Calculated properties

We ran r2SCAN+rVV10 on the ligand transfer F* + AlCl2(CH3) → Cl* + AlFCl(CH3), which hands Cl to a top Al atom (originally bonded to 5 F) on α-AlF3(01-12) (CN = 5 site) (surface area of 1.92 nm² per cell) (remark: the ligand ends on another atom) and found that its chlorine-aluminum distance in the product between the atoms that were meant to bond is 3.81 Å.